- InAl (R-3m), Zn on the In site, 1/16 substitution: PW91 (remark: doubtful: the k-mesh, or the interpolation on it, may be too coarse) density of states within about 0.4 eV of the Fermi level 0.349 states/eV per atom
- LiTi2O4 (I41/amd), neutral Li vacancy, 28-atom cell: GFN1-xTB (tight binding) density of states within about 0.4 eV of the Fermi level 0.424 states/eV per atom
- pyrite-type nickel diarsenide (Pa-3): GGA-PBE density of states within about 0.4 eV of the Fermi level 0.301 states/eV per atom
- SnIn3 (Fm-3m): GGA-PBEsol (remark: doubtful) density of states within about 0.4 eV of the Fermi level 0.436 states/eV per atom